Simulation summary

HfLi2 (P6/mmm) was studied in r2SCAN meta-GGA, where its density of states within about 0.2 eV of the Fermi energy equals 0.610 states/eV per atom, its ⟨vF⟩ equals 3.940 10⁵ m/s, its orientationally averaged unscreened plasma frequency equals 4.028 eV, its bare in-plane plasma frequency ωp,ab equals 3.588 eV, its c-axis Drude plasma frequency equals 4.789 eV and its directionally averaged resistivity–mean free path product equals 14.29 10⁻¹⁶ Ω m².
Within DFT-LDA, NiCu3 (Pmmm) is found to have a cell volume per atom of 10.8 Å3/atom.
Sn4CdPbS2Te4 (Cm) was studied in DFT (PBEsol), where its min. optical phonon freq. at Γ (imag. as negative) equals 30.58 cm^-1.
TaPtGe (P2_1/m) (on the lattice of VPtGe) was studied in HSE06 hybrid DFT, where its density of states within about 0.2 eV of the Fermi energy equals 0.269 states/eV per atom.
L12 ScIr3 (Pm-3m) was studied in DFT-LDA (remark: without LO-TO splitting), where its highest optical phonon frequency at Γ equals 268 cm^-1.
Within N12, Co2NiCu3Sn6 (R-3) (at 12 GPa) is found to have a cell volume per atom of 15.8 Å3/atom.
Sc2TiSe4 (Cmmm) was studied in DFT (PBEsol), where its crystal density equals 5.094 g/cm³, its mean nearest-neighbour distance equals 2.628 Å, its cell parameter a equals 7.652 Å, its b lattice parameter equals 10.47 Å, its lattice parameter c equals 3.692 Å and its average of the 6 shortest interatomic distances from the Ti site equals 2.628 Å.
PdIn2 (I4/mcm) was studied in r2SCAN meta-GGA, where its cell parameter a equals 6.568 Å, its lattice parameter c equals 5.702 Å, its crystal density equals 9.074 g/cm³, its mean nearest-neighbour distance equals 2.832 Å, its shortest In–neighbor distance in the first coordination shell equals 2.832 Å and its maximum first-shell In–neighbour separation r_max equals 3.597 Å.
AuAlS2 (I-42d) was studied in DFT (PBEsol), where its conduction-band effective mass equals 0.14 m₀.
Ba2IrNi (R3m) was studied in optB88-vdW, where its net spin moment equals 0.00 Bohr magnetons per atom.
NaAlSn2O6 (R3) was studied in r2SCAN meta-GGA, where its cell volume per atom equals 11.2 Å3/atom.
Within HSE06 hybrid DFT, TaZrMo2P4 (Pmm2) is found to have a computed E_gap of 0.00 eV.